With DD-PBE0 on HSE06 geometries, we obtain for the H-Ga pair (H_i–Ga_Al) in wurtzite aluminium nitride in P63mc (charge 0, spin 1/2, about Cs symmetry, nucleus: N with 4 Al at 1.88 to 1.90 Å, 2.32 Å from the atom with the most spin) (remark: this charge is never the stable one) a ¹⁴N isotropic hyperfine coupling constant of 8.57 MHz, a dipolar hyperfine coupling T of ¹⁴N (A∥ = A_iso + 2T) of 3.12 MHz, a ¹⁴N NQCC of -0.04 MHz and an atomic spin population (Voronoi partitioning) of 0.056 electrons. With r2SCAN on HSE06 geometries, we obtain for Mn on Ga's site next to interstitial N in wurtzite GaN in P63mc (charge -1, spin 2, about Cs symmetry, nucleus: N with 1 N at 1.41 Å, 2 Ga at 1.85 to 2.02 Å and 1 Mn at 1.92 Å, part of the defect, 1.92 Å from the atom with the most spin, mean of 2 alike) (remark: in a test radical the isotropic part was over 25% off the all-electron value) a ¹⁴N isotropic hyperfine coupling constant of -0.70 MHz and a dipolar hyperfine coupling T of ¹⁴N (A∥ = A_iso + 2T) of -1.64 MHz.